| formula | space group | case | method | remark | result | experiment |
|---|---|---|---|---|---|---|
| LaYCO | R3m | - | MACE-MPA-0 (machine-learned potential) | - | shear modulus (VRH average) 69.13 GPa; Young's modulus E in the Hill approximation 176.2 GPa; C11 222.1 GPa; C12 85.21 GPa; C13 83.79 GPa; C33 220.5 GPa | - |
| TiHf2NbSi4 | Pmmm | - | PBEsol | - | average volume per atom 15.9 A^3/atom | - |
| VSnSe4 | P-3m1 | -3.6% (0001) biaxial strain | PBE+D3(BJ) | - | net magnetization 0.17 Bohr magnetons per atom | - |
| 2H delafossite copper indium oxide | - | - | GLLB-SC | - | calculated E_g^dir 2.091 eV | - |
| Y2ScAlO6 | P-6m2 | -0.5% (0001) biaxial strain | r2SCAN | - | lowest ω_opt(Γ) (< 0 if imaginary) 104.6 1/cm | - |
| Bi3V3N8 | Pm | [100] axis strained uniaxially by +1.2% | SevenNet-0 (machine-learned potential) | doubtful: it relaxed to a cell whose proportions differ from the given one's by over 8% | average volume per atom 17.1 A^3/atom | - |
| Mn2IrC2 | Cmcm | - | PBE | - | net magnetization 0.00 Bohr magnetons per atom | - |
| SnSiC2 | P-4m2 | - | PBE | - | calculated E_g^dir 2.008 eV | - |
| Ta5Al2C3 | R-3m | +1% (0001) biaxial strain | BLYP | - | calculated band-gap energy 0.00 eV | - |
| Ag2AuNbO4 | P-6m2 | same cell size and shape as Na2AuNbO4 | PBEsol | doubtful: the k-mesh, or the interpolation on it, may be too coarse | D(E) averaged from about 0.2 eV below to about 0.2 eV above E_F 0.170 states/eV per atom | - |
| ilmenite sodium metabismuthate | - | - | LDA | - | energy relative to the R-3c phase -66.11 meV/atom | - |
| beta-Sb2Te3 | C2/m | - | PBE+D4 | - | formation enthalpy -0.08 eV atom⁻¹ | Sb2Te3 (rhombohedral, R-3m): formation enthalpy = -56.5 kJ/mol (298 K) |
| NbZrMo2Si8 | Amm2 | - | PW91 | doubtful: it includes the strain energy of another functional's geometry | formation enthalpy -0.27 eV atom⁻¹ | - |
| TaRu3 | Pm-3m | - | r2SCAN | - | average volume per atom 14.6 A^3/atom | - |
| CoAg | P-6m2 | ferromagnetic | revPBE | - | formation enthalpy 0.47 eV atom⁻¹ | - |
| Ca5TiMn4O15 | Pmm2 | - | PBE+U | - | largest single-site spin moment (m_max) 3.030 μB | - |
| Ti2CoNiSi2 | Amm2 | +3% biaxial strain in the (010) plane | PBEsol | - | D(E) averaged from about 0.4 eV below to about 0.4 eV above E_F 0.743 states/eV per atom; strain energy per atom 23.43 meV/atom; average in-plane stress (σ_xx + σ_yy)/2 (tensile > 0) 9.343 GPa | - |
| Sc4InN5 | Immm | [001] axis strained uniaxially by -1.2% | PBEsol | - | average electron effective mass 0.29 m_e | - |
| GaAl2 | P-3m1 | - | WC | - | D(E) averaged from about 0.2 eV below to about 0.2 eV above E_F 0.384 states/eV per atom; ⟨v_F⟩ 13.62 10⁵ m/s | - |
| AgAl | R-3m | initialized in the R-3m phase | LAK | doubtful: it includes the strain energy of another functional's geometry | energy relative to the Cmmm phase -83.78 meV/atom | - |
| LiBGeO4 | I-4 | - | r2SCAN+D3(BJ) | - | calculated band-gap energy 5.56 eV | - |
| MoVC2 | Pmma | - | PBEsol | - | D(E) averaged from about 0.2 eV below to about 0.2 eV above E_F 0.619 states/eV per atom | - |
| CdZnS2 | P3m1 | +4.5% (11-20) biaxial strain | LDA | - | hole conductivity effective mass (directional harmonic mean) 0.396 m_e; strain energy per atom 31.40 meV/atom; average in-plane stress (σ_xx + σ_yy)/2 (tensile > 0) 5.172 GPa | - |
| Ga3ScO6 | R-3 | - | MACE-MPA-0+D3(BJ) (machine-learned potential) | - | average volume per atom 10.3 A^3/atom | - |